Calculated properties

Within r2SCAN, TiV2GeB4 (P-6m2) is found to have a bulk modulus B of 232 GPa.
CoCrO4 (I-4) was studied in r2SCAN+U, where its largest atom-resolved magnetic moment equals 2.46 μ_B, its J_s equals 0.00 T and its energetic preference for ferromagnetism over the lowest-lying alternative ordering equals -8.5 meV per magnetic atom.
Na(HF)2F·H2O (Cc) was studied in r2SCAN+rVV10, where its ΔH_f equals -1.80 eV/atom.
Within r2SCAN, Li3LuP2 (P-3m1) is found to have a crystallographic density D_x of 4.61 g/cm³ and an E_coh of 3.74 eV/atom.
MnTcBr6 (R-3) was studied in r2SCAN+U, where its largest atom-resolved magnetic moment equals 4.53 μ_B, its J_s equals 0.11 T and its energetic preference for ferromagnetism over the lowest-lying alternative ordering equals -43 meV per magnetic atom.
Within HSE06, Cs2HgPdF6 (I4/mmm) is found to have a calculated band gap of 2.78 eV.
Ta2BS2 (P-3m1) was studied in r2SCAN+rVV10, where its atomic volume equals 16.5 Å³ per atom.
Within an optimally tuned hybrid (PBE-based, with a spin-orbit correction), aluminogermanate sodalite Na4Al3Ge3O12Br is found to have a calculated smallest vertical gap minus fundamental gap at the optimally tuned hybrid level of 0.00 eV.
Within r2SCAN+rVV10, Ca2YF7 (I4/mmm) is found to have a ΔH_f of -4.28 eV/atom.
Within PBE, Ba2ZnP2 (Ibam) is found to have an atomic volume of 28.8 Å³ per atom.
BaPdSc2Se6 (C2/m) was studied in r2SCAN+rVV10, where its calculated band gap equals 0.26 eV.
Within HSE06+D3, MnFe2O2F4 (P42/mnm) is found to have an atomic volume of 11.4 Å³ per atom.
spinel SnGe2N4 was studied in r2SCAN, where its atomic volume equals 11.0 Å³ per atom.
Ba3In2S5Cl2 (Imm2) was studied in HSE06, where its calculated band gap equals 2.56 eV.
Within r2SCAN, KCu4MgV3O13 (P21/m) is found to have a calculated direct band gap of 0.95 eV.
Within r2SCAN, Ba2Mg10Ge7 (I4/mmm) is found to have a net magnetization of 0.00 μB/atom.
Within r2SCAN, Pd3Cu4Be8 (I4/mmm) is found to have a crystallographic density D_x of 7.03 g/cm³, an energy relative to competing phases of 41 meV atom⁻¹, an E_coh of 4.15 eV/atom and a total density of states (TDOS) at E_F of 0.31 per eV per atom.
Within r2SCAN, La4Nb2N7 (P4/mmm) is found to have an atomic volume of 15.9 Å³ per atom.
Within r2SCAN+U, Ni6MnO7 (C2/m) is found to have a largest atom-resolved magnetic moment of 4.18 μ_B, a J_s of 0.00 T and an energetic preference for ferromagnetism over the lowest-lying alternative ordering of -102 meV per magnetic atom.
NbCoGe (Pnma) was studied in r2SCAN, where its crystallographic density D_x equals 8.89 g/cm³, its E_coh equals 5.43 eV/atom and its total density of states (TDOS) at E_F equals 0.321 per eV per atom.
Within PBE, NiAlB (Cmcm) is found to have a ΔH_f of -0.11 eV/atom.
Within HSE06, CsAlI4 (I-42m) is found to have a calculated band gap of 4.45 eV.
La2CdS2I4 (R-3m) was studied in HSE06, where its calculated direct band gap equals 2.92 eV.
Within r2SCAN, KRh2O4 (Pm) is found to have an atomic volume of 14.4 Å³ per atom.